## CdF6Pd (R-3)
r2SCAN shifted to the HSE06 gap results
n_o(589 nm): 1.80
n_c(589 nm): 1.83

## MoO(PO4) (P4/n)
r2SCAN+U+rVV10 shifted to the HSE06 gap results
n_o(589 nm): 2.08
n_c(589 nm): 2.20

## F6LiPdSr (C2)
r2SCAN shifted to the HSE06 gap results
refractive index at 589 nm at 23° to the c axis: 1.58
n (E ∥ b, λ = 589 nm): 1.60
RI at 589 nm (vibration direction 24° from a): 1.64

## Y6TeO12 (R-3)
r2SCAN shifted to the HSE06 gap results
n_o(589 nm): 1.95
n_c(589 nm): 1.92

## NiO12P4Zn (C2/c)
r2SCAN+U shifted to the HSE06 gap results
principal refractive index at 589 nm (axis close to the bc-plane normal): 1.64
n (E ∥ b, λ = 589 nm): 1.65
refractive index at 589 nm at 8° to the c axis: 1.66

## KSeTl (P2_1/m)
r2SCAN+rVV10 shifted to the HSE06 gap results
refractive index at 589 nm at 40° to the c axis: 2.69
n (E ∥ b, λ = 589 nm): 2.82
RI at 589 nm (vibration direction 16° from a): 2.92

## C6H18I6N2Pb (P2_1/c)
r2SCAN+rVV10 shifted to the HSE06 gap results
refractive index at 589 nm at 33° to the c axis: 2.05
n (E ∥ b, λ = 589 nm): 2.10
RI at 589 nm (vibration direction 41° from a): 2.19

## Na2ZnPd2O6 (C2/m)
r2SCAN shifted to the HSE06 gap results
RI (λ = 589 nm, ⊥ ab plane): 2.20
n (E ∥ b, λ = 589 nm): 2.62
RI at 589 nm (along a): 2.64

## P3Ru (P-1)
r2SCAN shifted to the HSE06 gap results
RI at 589 nm (vibration direction 29° from a): 4.01
refractive index at 589 nm at 39° to the c axis: 4.25
n(589 nm) at 19° from the b axis: 4.33

## PS3TeY (P-1)
r2SCAN+rVV10 shifted to the HSE06 gap results
refractive index at 589 nm at 44° to the c axis: 2.48
n(589 nm) at 34° from the b axis: 2.67
RI at 589 nm (vibration direction 28° from a): 2.87

## SeOCl2 (P21/c)
r2SCAN+rVV10 shifted to the HSE06 gap results
refractive index at 589 nm at 23° to the c axis: 1.84
n (E ∥ b, λ = 589 nm): 2.11
RI at 589 nm (vibration direction 12° from a): 2.14

## K4Ce3PuSe8 (R-3m)
r2SCAN+rVV10 shifted to the HSE06 gap results
n_o(589 nm): 2.20
n_c(589 nm): 2.05

## Bi2Cl7Li (P-1)
r2SCAN+rVV10 shifted to the HSE06 gap results
RI at 589 nm (vibration direction 26° from a): 2.07
refractive index at 589 nm at 37° to the c axis: 2.10
n(589 nm) at 12° from the b axis: 2.13

## BaFe2F8 (C2)
r2SCAN+U shifted to the HSE06 gap results
refractive index at 589 nm at 25° to the c axis: 1.57
n (E ∥ b, λ = 589 nm): 1.58
RI at 589 nm (vibration direction 16° from a): 1.60

## silver selenide (Ag2Se) (Cmcm)
r2SCAN shifted to the HSE06 gap results
RI at 589 nm (along a): 3.77
n (E ∥ b, λ = 589 nm): 3.90
n_c(589 nm): 3.09

## RbCu2ThCl8 (P-1)
r2SCAN+rVV10 shifted to the HSE06 gap results
refractive index at 589 nm at 16° to the c axis: 1.75
n(589 nm) at 36° from the b axis: 1.78
RI at 589 nm (vibration direction 40° from a): 1.87